compound; case; theory; remark; result
reaction Ti(CH3)Cl3* → Ti(CH3)Cl2* + Cl* on Al-terminated γ-TiAl(110) precovered with 6.6 C2H5 per nm²; 1.37 nm² surface supercell; rev-vdW-DF2; "this method missed its lab check on clean surfaces' barriers; the barrier may be far too high, as the path may not begin at the reactant's lowest pose; the surface itself rearranges; the layer rearranges into a higher form than its reference, and a lower one may exist; may include a further rebuilding of the surface; the barrier may be far too high, as the top wasn't joined to the reactant; no saddle, as the path falls straight to the products"; energy of the proposed path's top relative to the gas-phase reactant 1.18 eV
cleavage of Al(CH3)2Cl* into Al(CH3)2* and Cl* on NiAl(110) with Al/Ni termination and 7.5 preadsorbed Cl per nm²; 0.94 nm² surface supercell; RPBE//rev-vdW-DF2; no saddle was found on the path; "energy of the proposed path's top relative to the gas-phase reactant 2.36 eV; energy of the proposed path's top less that on the clean surface, both relative to the gas 2.31 eV"
reaction AlH3(N(CH3)3)* → AlH3* + N(CH3)3* on Al-terminated Al3Ti(110) precovered with 3.6 CH3CH(CH3)O per nm²; 1.4 nm² surface supercell; RPBE//rev-vdW-DF2; "the layer rearranges into a higher form than its reference, and a lower one may exist; the barrier may be far too high, as the top wasn't joined to the reactant; no saddle, as the path falls straight to the products"; energy of the proposed path's top relative to the gas-phase reactant 1.46 eV
WO2* → WO* + O* on Si-terminated tetragonal WSi2(112) with 12.1 O/nm² preadsorbed; 1.24 nm² surface supercell; rev-vdW-DF2; "this method missed its lab check on clean surfaces' barriers; the surface itself rearranges; the layer rearranges into a higher form than its reference, and a lower one may exist; may include a further rebuilding of the surface; any barrier to entering the layer is left out; no saddle, and the path may rise further"; energy of the proposed path's top relative to the gas-phase reactant -2.82 eV
SiH2I2* → SiHI2* + H* on Si-terminated RhSi(011) (MnP type, b < a < c) with 8.8 Cl nm⁻² preadsorbed; 1.58 nm² surface supercell; rev-vdW-DF2; "this method missed its lab check on clean surfaces' barriers; any barrier to entering the layer is left out; no saddle, and the path may rise further"; energy of the proposed path's top relative to the gas-phase reactant -0.21 eV
RhH(CO)4* → RhH(CO)3* + CO* on NH-precovered Rh(111) (6.0 NH/nm²); 1.01 nm² surface supercell; rev-vdW-DF2; "this method missed its lab check on clean surfaces' barriers; no saddle, as the path falls straight to the products"; energy of the proposed path's top relative to the gas-phase reactant -2.89 eV
SiHCl3* → SiCl3* + H* on Ni-precovered Ni/Si-terminated NiSi(111) (7.8 Ni/nm²); 1.16 nm² surface supercell; RPBE//rev-vdW-DF2; no saddle, as the path falls straight to the products; energy of the proposed path's top relative to the gas-phase reactant -0.44 eV
reaction CoCp(CO)2* → Co(CO)2* + (Cp)* on Co/Si-terminated CoSi(100) precovered with 2.6 N(CH3)2 per nm²; 1.56 nm² surface supercell; RPBE//rev-vdW-DF2; no saddle, and the path may rise further; energy of the proposed path's top relative to the gas-phase reactant 0.46 eV
Ir(CH2CHCH2)(CO)3* → Ir(CO)3* + CH2CHCH2* on NH-precovered Ir(111) (5.6 NH/nm²); 1.61 nm² surface supercell; RPBE//rev-vdW-DF2; "the layer has a lower arrangement that the search missed; the barrier may be far too high, as the path may not begin at the reactant's lowest pose; the layer rearranges into a higher form than its reference, and a lower one may exist; the search may have missed a lower arrangement of the layer; the barrier may be far too high, as the top wasn't joined to the reactant; no saddle, as the path falls straight to the products"; energy of the proposed path's top relative to the gas-phase reactant 0.65 eV
decomposition of adsorbed Al(CH3)2Cl to adsorbed Al(CH3)Cl and CH3 over Al/Co-terminated CoAl(110) with 17.6 preadsorbed cobalt atoms per square nanometer; 0.91 nm² surface supercell; optB88-vdW//rev-vdW-DF2; "the same calculation in rev-vdW-DF2 missed its lab check on clean surfaces' barriers; no saddle, as the path falls straight to the products; a reactant or product has no intact minimum; further bonds break past the saddle"; energy of the proposed path's top relative to the gas-phase reactant -1.85 eV
decomposition Mo((CH3)3CN)2(N(CH3)2)2(a) → Mo((CH3)3CN)(N(CH3)2)2(a) + (CH3)3CN(a) on pre-covered Mo(321), 5.4 CH3 nm⁻²; 1.67 nm² surface supercell; optB88-vdW//rev-vdW-DF2; "the same calculation in rev-vdW-DF2 missed its lab check on clean surfaces' barriers; the barrier may be far too high, as the path may not begin at the reactant's lowest pose; the layer rearranges into a higher form than its reference, and a lower one may exist; the search may have missed a lower arrangement of the layer; no saddle was found on the path"; energy of the proposed path's top relative to the gas-phase reactant -1.11 eV
Si3H8* dissociation to SiH3SiH2* and SiH3* on the Si-terminated Mo3Si(110) surface at a precoverage of 5.9 I nm⁻²; 1.35 nm² surface supercell; rev-vdW-DF2; "this method missed its lab check on clean surfaces' barriers; the layer rearranges into a higher form than its reference, and a lower one may exist; no saddle, and the path may rise further"; energy of the proposed path's top relative to the gas-phase reactant 1.19 eV